r2SCAN+rVV10 gives La substituting for Hf paired with an O vacancy at the 180° domain wall on (010) in polar orthorhombic (Pca2₁) HfO2 (tetragonal distortion in phase across the boundary, polar layers not offset, net charge +1, pair at nonpolar parent coordinates (0, 0, 0) and (0.25, -0.25, -0.25), O site of coordination number 3, 53 Å² of boundary per pair) (remark: not checked against measurements; the defect's form is only metastable; uncorrected for its images' field, which can attract the wall; the defect changes its form as the wall passes) an energy difference between the two domains (absolute value) of 0.497 eV.
PBEsol on r2SCAN+rVV10 geometries gives Y substituting for Hf paired with an O vacancy at the 180° domain wall on (010) in polar orthorhombic (Pca2₁) Hf0.5Zr0.5O2 (one defect pair of net charge +1 per 53 Å² of wall, located at (0, 0, 0) and (-0.25, -0.25, -0.25) of the non-polar parent cell, 3-coordinate oxygen site, cation species alternating plane by plane along c, tetragonal pattern conserved, polar layers in registry) (remark: not checked against measurements; uncorrected for its images' field, which can attract the wall; the defect changes its form as the wall passes) an energy difference between the two domains (absolute value) of 0.078 eV.